DFT results

crystal  symmetry  system  method  remark  result
hexagonal digallium trisulfide  -  positive charge carriers (holes)  HSE06 + SOC  -  Seebeck coefficient at 600 K (doping 1e+18 per cm³) 690 μV/K; Seebeck coefficient at 600 K (doping 1e+19 per cm³) 492 μV/K; Seebeck coefficient at 600 K (doping 1e+20 per cm³) 296 μV/K; Seebeck coefficient at 600 K (doping 1e+21 per cm³) 109 μV/K
Ti3Sn2O10  Cmm2  positive charge carriers (holes)  HSE06 + SOC  -  Seebeck coefficient at 600 K (doping 1e+18 per cm³) 651 μV/K; Seebeck coefficient at 600 K (doping 1e+19 per cm³) 453 μV/K; Seebeck coefficient at 600 K (doping 1e+20 per cm³) 259 μV/K; Seebeck coefficient at 600 K (doping 1e+21 per cm³) 96 μV/K
PdF4  Fdd2  holes  r2SCAN + SOC  The undoped crystal's own electrons and holes change the coefficient by 10 μV/K or more up to 10¹⁹ per cm³ at 900 K, and the second set's often at heavier doping and lower temperature too. Those values hang on the gap, and on giving electrons and holes the same relaxation time. r2SCAN usually makes a gap too narrow. HSE06 gives these bands a gap of 2.97 eV; The holes are so heavy that they may hop rather than move in bands, which the calculation assumes  Seebeck coefficient at 600 K (doping 1e+18 per cm³) 848 μV/K; Seebeck coefficient at 600 K (doping 1e+19 per cm³) 650 μV/K; Seebeck coefficient at 600 K (doping 1e+20 per cm³) 452 μV/K; Seebeck coefficient at 600 K (doping 1e+21 per cm³) 255 μV/K
Cu2B2Se3S  C2  positive charge carriers (holes)  r2SCAN + SOC  -  Seebeck coefficient at 600 K (doping 1e+18 per cm³) 566 μV/K; Seebeck coefficient at 600 K (doping 1e+19 per cm³) 371 μV/K; Seebeck coefficient at 600 K (doping 1e+20 per cm³) 200 μV/K; Seebeck coefficient at 600 K (doping 1e+21 per cm³) 110 μV/K
Zr3Al4C6  R-3m  positive charge carriers (holes)  HSE06 + SOC  -  Seebeck coefficient at 600 K (doping 1e+18 per cm³) -1 μV/K; Seebeck coefficient at 600 K (doping 1e+19 per cm³) -1 μV/K; Seebeck coefficient at 600 K (doping 1e+20 per cm³) -1 μV/K; Seebeck coefficient at 600 K (doping 1e+21 per cm³) 2 μV/K
La3Ge3Cl2  C2/m  positive charge carriers (holes)  r2SCAN + SOC  The undoped crystal's own electrons and holes change the coefficient by 10 μV/K or more up to 10²¹ per cm³ at 300 K, up to 10²¹ at 600 K and up to 10²¹ at 900 K, and the second set's often at heavier doping and lower temperature too. Those values, of which some even have their sign reversed, hang on the overlap, and on giving electrons and holes the same relaxation time. r2SCAN can close a real gap. HSE06 gives these bands no gap  Seebeck coefficient at 600 K (doping 1e+18 per cm³) -20 μV/K; Seebeck coefficient at 600 K (doping 1e+19 per cm³) -20 μV/K; Seebeck coefficient at 600 K (doping 1e+20 per cm³) -21 μV/K; Seebeck coefficient at 600 K (doping 1e+21 per cm³) -29 μV/K
La6BO6N3  Cmcm  conduction electrons  r2SCAN + SOC  -  Seebeck coefficient at 600 K (doping 1e+18 per cm³) -551 μV/K; Seebeck coefficient at 600 K (doping 1e+19 per cm³) -353 μV/K; Seebeck coefficient at 600 K (doping 1e+20 per cm³) -161 μV/K
SiOF2  Pnna  positive charge carriers (holes)  r2SCAN + SOC  The holes are so heavy that they may hop rather than move in bands, which the calculation assumes  Seebeck coefficient at 600 K (doping 1e+18 per cm³) 850 μV/K; Seebeck coefficient at 600 K (doping 1e+19 per cm³) 651 μV/K; Seebeck coefficient at 600 K (doping 1e+20 per cm³) 453 μV/K; Seebeck coefficient at 600 K (doping 1e+21 per cm³) 256 μV/K
Sr3W2O9  C2/c  positive charge carriers (holes)  r2SCAN + SOC  -  Seebeck coefficient at 600 K (doping 1e+18 per cm³) 787 μV/K; Seebeck coefficient at 600 K (doping 1e+19 per cm³) 588 μV/K; Seebeck coefficient at 600 K (doping 1e+20 per cm³) 390 μV/K; Seebeck coefficient at 600 K (doping 1e+21 per cm³) 193 μV/K
Mg2WO5  Cmcm  positive charge carriers (holes)  HSE06 + SOC  -  Seebeck coefficient at 600 K (doping 1e+18 per cm³) 696 μV/K; Seebeck coefficient at 600 K (doping 1e+19 per cm³) 498 μV/K; Seebeck coefficient at 600 K (doping 1e+20 per cm³) 304 μV/K; Seebeck coefficient at 600 K (doping 1e+21 per cm³) 137 μV/K
BaTaO2N  P4/mmm  electrons  HSE06 + SOC  -  Seebeck coefficient at 600 K (doping 1e+18 per cm³) -554 μV/K; Seebeck coefficient at 600 K (doping 1e+19 per cm³) -360 μV/K; Seebeck coefficient at 600 K (doping 1e+20 per cm³) -191 μV/K; Seebeck coefficient at 600 K (doping 1e+21 per cm³) -77 μV/K
strontium yttrium niobate  P21/c  positive charge carriers (holes)  HSE06 + SOC  The holes are so heavy that they may hop rather than move in bands, which the calculation assumes  Seebeck coefficient at 600 K (doping 1e+18 per cm³) 864 μV/K; Seebeck coefficient at 600 K (doping 1e+19 per cm³) 666 μV/K; Seebeck coefficient at 600 K (doping 1e+20 per cm³) 468 μV/K; Seebeck coefficient at 600 K (doping 1e+21 per cm³) 270 μV/K
erlichmanite (osmium(IV) sulfide)  -  positive charge carriers (holes)  r2SCAN + SOC  The undoped crystal's own electrons and holes change the coefficient by 10 μV/K or more up to 10²⁰ per cm³ at 300 K, up to 10²¹ at 600 K and up to 10²¹ at 900 K, and the second set's often at heavier doping and lower temperature too. Those values, of which some even have their sign reversed, hang on the gap, and on giving electrons and holes the same relaxation time. r2SCAN usually makes a gap too narrow. HSE06 gives these bands a gap of 0.67 eV  Seebeck coefficient at 600 K (doping 1e+18 per cm³) -86 μV/K; Seebeck coefficient at 600 K (doping 1e+19 per cm³) -80 μV/K; Seebeck coefficient at 600 K (doping 1e+20 per cm³) 36 μV/K; Seebeck coefficient at 600 K (doping 1e+21 per cm³) 208 μV/K
Sr2MgWN4  Pmmn  conduction electrons  HSE06 + SOC  -  Seebeck coefficient at 600 K (doping 1e+18 per cm³) -621 μV/K; Seebeck coefficient at 600 K (doping 1e+19 per cm³) -423 μV/K; Seebeck coefficient at 600 K (doping 1e+20 per cm³) -228 μV/K; Seebeck coefficient at 600 K (doping 1e+21 per cm³) -67 μV/K
Ca3Al2As4  C2/c  conduction electrons  r2SCAN + SOC  -  Seebeck coefficient at 600 K (doping 1e+18 per cm³) -633 μV/K; Seebeck coefficient at 600 K (doping 1e+19 per cm³) -436 μV/K; Seebeck coefficient at 600 K (doping 1e+20 per cm³) -249 μV/K; Seebeck coefficient at 600 K (doping 1e+21 per cm³) -115 μV/K
CoB  Pnma  holes  r2SCAN + SOC  The undoped crystal's own electrons and holes change the coefficient by 10 μV/K or more up to 10²¹ per cm³ at 300 K, up to 10²¹ at 600 K and up to 10²¹ at 900 K, and the second set's often at heavier doping and lower temperature too. Those values, of which some even have their sign reversed, hang on the overlap, and on giving electrons and holes the same relaxation time. r2SCAN can close a real gap. HSE06 gives these bands a gap of 0.11 eV  Seebeck coefficient at 600 K (doping 1e+18 per cm³) -9 μV/K; Seebeck coefficient at 600 K (doping 1e+19 per cm³) -8 μV/K; Seebeck coefficient at 600 K (doping 1e+20 per cm³) 2 μV/K; Seebeck coefficient at 600 K (doping 1e+21 per cm³) 80 μV/K
Ca2MgSbN  P4/mmm  electrons  r2SCAN + SOC  The undoped crystal's own electrons and holes change the coefficient by 10 μV/K or more up to 10¹⁹ per cm³ at 300 K, up to 10¹⁹ at 600 K and up to 10²⁰ at 900 K, and the second set's often at heavier doping and lower temperature too. Those values, of which some even have their sign reversed, hang on the gap, and on giving electrons and holes the same relaxation time. r2SCAN usually makes a gap too narrow. HSE06 gives these bands a gap of 0.05 eV  Seebeck coefficient at 600 K (doping 1e+18 per cm³) 22 μV/K; Seebeck coefficient at 600 K (doping 1e+19 per cm³) -41 μV/K; Seebeck coefficient at 600 K (doping 1e+20 per cm³) -82 μV/K
NASICON-type silver zirconium phosphate  -  conduction electrons  HSE06 + SOC  The electrons are so heavy that they may hop rather than move in bands, which the calculation assumes  Seebeck coefficient at 600 K (doping 1e+18 per cm³) -783 μV/K; Seebeck coefficient at 600 K (doping 1e+19 per cm³) -585 μV/K; Seebeck coefficient at 600 K (doping 1e+20 per cm³) -387 μV/K; Seebeck coefficient at 600 K (doping 1e+21 per cm³) -190 μV/K
La2Ag2O2TeSe  P4mm  electrons  HSE06 + SOC  -  Seebeck coefficient at 600 K (doping 1e+18 per cm³) -429 μV/K; Seebeck coefficient at 600 K (doping 1e+19 per cm³) -237 μV/K; Seebeck coefficient at 600 K (doping 1e+20 per cm³) -86 μV/K
LaMoN3  R3c  positive charge carriers (holes)  HSE06 + SOC  -  Seebeck coefficient at 600 K (doping 1e+18 per cm³) 716 μV/K; Seebeck coefficient at 600 K (doping 1e+19 per cm³) 517 μV/K; Seebeck coefficient at 600 K (doping 1e+20 per cm³) 322 μV/K; Seebeck coefficient at 600 K (doping 1e+21 per cm³) 150 μV/K
MgZnSe2  Pmc21  conduction electrons  r2SCAN + SOC  -  Seebeck coefficient at 600 K (doping 1e+18 per cm³) -366 μV/K; Seebeck coefficient at 600 K (doping 1e+19 per cm³) -180 μV/K; Seebeck coefficient at 600 K (doping 1e+20 per cm³) -56 μV/K
In6TeO12  R-3  electrons  r2SCAN + SOC  -  Seebeck coefficient at 600 K (doping 1e+18 per cm³) -386 μV/K; Seebeck coefficient at 600 K (doping 1e+19 per cm³) -197 μV/K; Seebeck coefficient at 600 K (doping 1e+20 per cm³) -63 μV/K
ZnP  Pbca  positive charge carriers (holes)  r2SCAN + SOC  The undoped crystal's own electrons and holes change the coefficient by 10 μV/K or more up to 10¹⁸ per cm³ at 900 K, and the second set's often at heavier doping and lower temperature too. Those values hang on the gap, and on giving electrons and holes the same relaxation time. r2SCAN usually makes a gap too narrow. HSE06 gives these bands a gap of 1.41 eV  Seebeck coefficient at 600 K (doping 1e+18 per cm³) 548 μV/K; Seebeck coefficient at 600 K (doping 1e+19 per cm³) 351 μV/K; Seebeck coefficient at 600 K (doping 1e+20 per cm³) 164 μV/K; Seebeck coefficient at 600 K (doping 1e+21 per cm³) 48 μV/K
copper indium phosphorus selenide  P-31c  conduction electrons  HSE06 + SOC  -  Seebeck coefficient at 600 K (doping 1e+18 per cm³) -384 μV/K; Seebeck coefficient at 600 K (doping 1e+19 per cm³) -198 μV/K; Seebeck coefficient at 600 K (doping 1e+20 per cm³) -96 μV/K